DFT results

Zr3Ni3Sb4 (space group I-43d), element: Sb
functional: a learned potential, harmonic, on a structure that the potential relaxed and DFT didn't
lowest zone-center optical phonon frequency (MLIP, imaginary shown as negative): 95 cm⁻¹
highest zone-centre mode wavenumber from an ML force field neglecting LO/TO splitting: 287 cm⁻¹
MLIP-predicted frequency of the softest cell-doubling mode (negative for an unstable mode): 68 cm⁻¹
most negative phonon frequency (MLIP, 0 if no imaginary modes): 0 cm⁻¹
maximum phonon frequency (machine-learning potential): 288 cm⁻¹
mean phonon frequency ⟨ω⟩ (MLIP): 166 cm⁻¹

Co2NiBe2Si (space group Cmcm), element: Ni
functional: a learned potential, harmonic, on a structure that the potential relaxed and DFT didn't
lowest zone-center optical phonon frequency (MLIP, imaginary shown as negative): 177 cm⁻¹
highest zone-centre mode wavenumber from an ML force field neglecting LO/TO splitting: 494 cm⁻¹
MLIP-predicted frequency of the softest cell-doubling mode (negative for an unstable mode): 104 cm⁻¹
most negative phonon frequency (MLIP, 0 if no imaginary modes): 0 cm⁻¹
maximum phonon frequency (machine-learning potential): 514 cm⁻¹
mean phonon frequency ⟨ω⟩ (MLIP): 327 cm⁻¹

K6BaP8O20 (space group P-1)
functional: a learned potential, harmonic, on a structure that the potential relaxed and DFT didn't
lowest zone-center optical phonon frequency (MLIP, imaginary shown as negative): 39 cm⁻¹
highest zone-centre mode wavenumber from an ML force field neglecting LO/TO splitting: 1337 cm⁻¹
MLIP-predicted frequency of the softest cell-doubling mode (negative for an unstable mode): -23 cm⁻¹
most negative phonon frequency (MLIP, 0 if no imaginary modes): -23 cm⁻¹
maximum phonon frequency (machine-learning potential): 1340 cm⁻¹

MgNiGe (space group Pnma), element: Ge
functional: a learned potential, harmonic, on a structure that the potential relaxed and DFT didn't
lowest zone-center optical phonon frequency (MLIP, imaginary shown as negative): 85 cm⁻¹
highest zone-centre mode wavenumber from an ML force field neglecting LO/TO splitting: 285 cm⁻¹
MLIP-predicted frequency of the softest cell-doubling mode (negative for an unstable mode): 59 cm⁻¹
most negative phonon frequency (MLIP, 0 if no imaginary modes): 0 cm⁻¹
maximum phonon frequency (machine-learning potential): 303 cm⁻¹
mean phonon frequency ⟨ω⟩ (MLIP): 186 cm⁻¹

Y4O5Cl2 (space group R-3m)
functional: PET-MAD, harmonic, on a structure that the potential relaxed and DFT didn't
lowest zone-center optical phonon frequency (MLIP, imaginary shown as negative): 49 cm⁻¹
highest zone-centre mode wavenumber from an ML force field neglecting LO/TO splitting: 579 cm⁻¹
MLIP-predicted frequency of the softest cell-doubling mode (negative for an unstable mode): 9 cm⁻¹
most negative phonon frequency (MLIP, 0 if no imaginary modes): 0 cm⁻¹
maximum phonon frequency (machine-learning potential): 579 cm⁻¹
mean phonon frequency ⟨ω⟩ (MLIP): 283 cm⁻¹

LaRu2Ge2 (space group I4/mmm), element: Ge
functional: a learned potential, harmonic, on a structure that the potential relaxed and DFT didn't
lowest zone-center optical phonon frequency (MLIP, imaginary shown as negative): 111 cm⁻¹
highest zone-centre mode wavenumber from an ML force field neglecting LO/TO splitting: 288 cm⁻¹
MLIP-predicted frequency of the softest cell-doubling mode (negative for an unstable mode): 78 cm⁻¹
most negative phonon frequency (MLIP, 0 if no imaginary modes): 0 cm⁻¹
maximum phonon frequency (machine-learning potential): 289 cm⁻¹
mean phonon frequency ⟨ω⟩ (MLIP): 174 cm⁻¹

KBa3Bi2H (space group Immm), element: Ba
functional: PET-MAD, harmonic (on a structure that the potential relaxed and DFT didn't)
lowest zone-center optical phonon frequency (MLIP, imaginary shown as negative): -77 cm⁻¹
highest zone-centre mode wavenumber from an ML force field neglecting LO/TO splitting: 836 cm⁻¹
MLIP-predicted frequency of the softest cell-doubling mode (negative for an unstable mode): -58 cm⁻¹
most negative phonon frequency (MLIP, 0 if no imaginary modes): -77 cm⁻¹
maximum phonon frequency (machine-learning potential): 957 cm⁻¹

LiWO4H (space group P-1)
functional: a learned potential, harmonic, on a structure that the potential relaxed and DFT didn't
lowest zone-center optical phonon frequency (MLIP, imaginary shown as negative): -291 cm⁻¹
highest zone-centre mode wavenumber from an ML force field neglecting LO/TO splitting: 3801 cm⁻¹
MLIP-predicted frequency of the softest cell-doubling mode (negative for an unstable mode): -370 cm⁻¹
most negative phonon frequency (MLIP, 0 if no imaginary modes): -370 cm⁻¹
maximum phonon frequency (machine-learning potential): 3814 cm⁻¹

ScTi3N4 (space group I4/mmm)
functional: a learned potential, harmonic, on a structure that the potential relaxed and DFT didn't
lowest zone-center optical phonon frequency (MLIP, imaginary shown as negative): 212 cm⁻¹
highest zone-centre mode wavenumber from an ML force field neglecting LO/TO splitting: 646 cm⁻¹
MLIP-predicted frequency of the softest cell-doubling mode (negative for an unstable mode): 162 cm⁻¹
most negative phonon frequency (MLIP, 0 if no imaginary modes): 0 cm⁻¹
maximum phonon frequency (machine-learning potential): 704 cm⁻¹
mean phonon frequency ⟨ω⟩ (MLIP): 407 cm⁻¹

LiBH4 (space group Cc)
functional: a learned potential, harmonic, on a structure that the potential relaxed and DFT didn't
lowest zone-center optical phonon frequency (MLIP, imaginary shown as negative): 112 cm⁻¹
highest zone-centre mode wavenumber from an ML force field neglecting LO/TO splitting: 2484 cm⁻¹
MLIP-predicted frequency of the softest cell-doubling mode (negative for an unstable mode): 72 cm⁻¹
most negative phonon frequency (MLIP, 0 if no imaginary modes): 0 cm⁻¹
maximum phonon frequency (machine-learning potential): 2504 cm⁻¹
mean phonon frequency ⟨ω⟩ (MLIP): 1023 cm⁻¹

NaAgGa2Se4 (space group I-4), element: Ag
functional: a learned potential, harmonic, on a structure that the potential relaxed and DFT didn't
lowest zone-center optical phonon frequency (MLIP, imaginary shown as negative): 35 cm⁻¹
highest zone-centre mode wavenumber from an ML force field neglecting LO/TO splitting: 262 cm⁻¹
MLIP-predicted frequency of the softest cell-doubling mode (negative for an unstable mode): 20 cm⁻¹
most negative phonon frequency (MLIP, 0 if no imaginary modes): 0 cm⁻¹
maximum phonon frequency (machine-learning potential): 293 cm⁻¹
mean phonon frequency ⟨ω⟩ (MLIP): 151 cm⁻¹

Zr2Te3Br (space group P3m1)
functional: PET-MAD, harmonic (on a structure that the potential relaxed and DFT didn't)
lowest zone-center optical phonon frequency (MLIP, imaginary shown as negative): 17 cm⁻¹
highest zone-centre mode wavenumber from an ML force field neglecting LO/TO splitting: 241 cm⁻¹
MLIP-predicted frequency of the softest cell-doubling mode (negative for an unstable mode): -47 cm⁻¹
most negative phonon frequency (MLIP, 0 if no imaginary modes): -47 cm⁻¹
maximum phonon frequency (machine-learning potential): 241 cm⁻¹

LaMgOsH6 (space group F-43m), element: H
functional: PET-MAD, harmonic (on a structure that the potential relaxed and DFT didn't)
lowest zone-center optical phonon frequency (MLIP, imaginary shown as negative): 121 cm⁻¹
highest zone-centre mode wavenumber from an ML force field neglecting LO/TO splitting: 1955 cm⁻¹
MLIP-predicted frequency of the softest cell-doubling mode (negative for an unstable mode): 49 cm⁻¹
most negative phonon frequency (MLIP, 0 if no imaginary modes): 0 cm⁻¹
maximum phonon frequency (machine-learning potential): 1955 cm⁻¹
mean phonon frequency ⟨ω⟩ (MLIP): 754 cm⁻¹

LiCa2SiN3 (space group C2/m)
functional: a learned potential, harmonic, on a structure that the potential relaxed and DFT didn't
lowest zone-center optical phonon frequency (MLIP, imaginary shown as negative): -5 cm⁻¹
highest zone-centre mode wavenumber from an ML force field neglecting LO/TO splitting: 898 cm⁻¹
MLIP-predicted frequency of the softest cell-doubling mode (negative for an unstable mode): -43 cm⁻¹
most negative phonon frequency (MLIP, 0 if no imaginary modes): -43 cm⁻¹
maximum phonon frequency (machine-learning potential): 1011 cm⁻¹

Na3VO4 (space group R3c)
functional: a learned potential, harmonic, on a structure that the potential relaxed and DFT didn't
lowest zone-center optical phonon frequency (MLIP, imaginary shown as negative): 36 cm⁻¹
highest zone-centre mode wavenumber from an ML force field neglecting LO/TO splitting: 854 cm⁻¹
MLIP-predicted frequency of the softest cell-doubling mode (negative for an unstable mode): 59 cm⁻¹
most negative phonon frequency (MLIP, 0 if no imaginary modes): 0 cm⁻¹
maximum phonon frequency (machine-learning potential): 915 cm⁻¹
mean phonon frequency ⟨ω⟩ (MLIP): 329 cm⁻¹

Ti2Ir2SnAs (space group P-4m2), element: Sn
functional: a learned potential, harmonic, on a structure that the potential relaxed and DFT didn't
lowest zone-center optical phonon frequency (MLIP, imaginary shown as negative): 103 cm⁻¹
highest zone-centre mode wavenumber from an ML force field neglecting LO/TO splitting: 285 cm⁻¹
MLIP-predicted frequency of the softest cell-doubling mode (negative for an unstable mode): 62 cm⁻¹
most negative phonon frequency (MLIP, 0 if no imaginary modes): 0 cm⁻¹
maximum phonon frequency (machine-learning potential): 290 cm⁻¹
mean phonon frequency ⟨ω⟩ (MLIP): 174 cm⁻¹

PdCuH (space group P2_13), element: H
functional: a learned potential, harmonic, on a structure that the potential relaxed and DFT didn't
lowest zone-center optical phonon frequency (MLIP, imaginary shown as negative): 71 cm⁻¹
highest zone-centre mode wavenumber from an ML force field neglecting LO/TO splitting: 834 cm⁻¹
MLIP-predicted frequency of the softest cell-doubling mode (negative for an unstable mode): 37 cm⁻¹
most negative phonon frequency (MLIP, 0 if no imaginary modes): 0 cm⁻¹
maximum phonon frequency (machine-learning potential): 878 cm⁻¹
mean phonon frequency ⟨ω⟩ (MLIP): 313 cm⁻¹

LiNbWO6 (space group P-421m)
functional: a learned potential, harmonic, on a structure that the potential relaxed and DFT didn't
lowest zone-center optical phonon frequency (MLIP, imaginary shown as negative): 33 cm⁻¹
highest zone-centre mode wavenumber from an ML force field neglecting LO/TO splitting: 970 cm⁻¹
MLIP-predicted frequency of the softest cell-doubling mode (negative for an unstable mode): -40 cm⁻¹
most negative phonon frequency (MLIP, 0 if no imaginary modes): -40 cm⁻¹
maximum phonon frequency (machine-learning potential): 978 cm⁻¹

KBi2O2F3 (space group I4/mmm)
functional: PET-MAD, harmonic, on a structure that the potential relaxed and DFT didn't
lowest zone-center optical phonon frequency (MLIP, imaginary shown as negative): -79 cm⁻¹
highest zone-centre mode wavenumber from an ML force field neglecting LO/TO splitting: 548 cm⁻¹
MLIP-predicted frequency of the softest cell-doubling mode (negative for an unstable mode): -89 cm⁻¹
most negative phonon frequency (MLIP, 0 if no imaginary modes): -89 cm⁻¹
maximum phonon frequency (machine-learning potential): 589 cm⁻¹

GdMgOsH6 (space group F-43m), element: H
functional: PET-OMat, harmonic, on a structure that the potential relaxed and DFT didn't
lowest zone-center optical phonon frequency (MLIP, imaginary shown as negative): -124 cm⁻¹
highest zone-centre mode wavenumber from an ML force field neglecting LO/TO splitting: 1979 cm⁻¹
MLIP-predicted frequency of the softest cell-doubling mode (negative for an unstable mode): -122 cm⁻¹
most negative phonon frequency (MLIP, 0 if no imaginary modes): -124 cm⁻¹
maximum phonon frequency (machine-learning potential): 1979 cm⁻¹

PtThO (space group P4/nmm)
functional: PET-MAD, harmonic (on a structure that the potential relaxed and DFT didn't)
lowest zone-center optical phonon frequency (MLIP, imaginary shown as negative): 43 cm⁻¹
highest zone-centre mode wavenumber from an ML force field neglecting LO/TO splitting: 471 cm⁻¹
MLIP-predicted frequency of the softest cell-doubling mode (negative for an unstable mode): 12 cm⁻¹
most negative phonon frequency (MLIP, 0 if no imaginary modes): 0 cm⁻¹
maximum phonon frequency (machine-learning potential): 525 cm⁻¹
mean phonon frequency ⟨ω⟩ (MLIP): 178 cm⁻¹

CsCdIrF6 (space group Imma), element: Cs
functional: a learned potential, harmonic, on a structure that the potential relaxed and DFT didn't
lowest zone-center optical phonon frequency (MLIP, imaginary shown as negative): -22 cm⁻¹
highest zone-centre mode wavenumber from an ML force field neglecting LO/TO splitting: 633 cm⁻¹
MLIP-predicted frequency of the softest cell-doubling mode (negative for an unstable mode): -56 cm⁻¹
most negative phonon frequency (MLIP, 0 if no imaginary modes): -56 cm⁻¹
maximum phonon frequency (machine-learning potential): 634 cm⁻¹

TlAgTiTe3 (space group P21/m)
functional: a learned potential, harmonic, on a structure that the potential relaxed and DFT didn't
lowest zone-center optical phonon frequency (MLIP, imaginary shown as negative): 30 cm⁻¹
highest zone-centre mode wavenumber from an ML force field neglecting LO/TO splitting: 254 cm⁻¹
MLIP-predicted frequency of the softest cell-doubling mode (negative for an unstable mode): 21 cm⁻¹
most negative phonon frequency (MLIP, 0 if no imaginary modes): 0 cm⁻¹
maximum phonon frequency (machine-learning potential): 259 cm⁻¹
mean phonon frequency ⟨ω⟩ (MLIP): 106 cm⁻¹

Hg2CdP2 (space group I212121)
functional: a learned potential, harmonic, on a structure that the potential relaxed and DFT didn't
lowest zone-center optical phonon frequency (MLIP, imaginary shown as negative): -35 cm⁻¹
highest zone-centre mode wavenumber from an ML force field neglecting LO/TO splitting: 325 cm⁻¹
MLIP-predicted frequency of the softest cell-doubling mode (negative for an unstable mode): -33 cm⁻¹
most negative phonon frequency (MLIP, 0 if no imaginary modes): -35 cm⁻¹
maximum phonon frequency (machine-learning potential): 344 cm⁻¹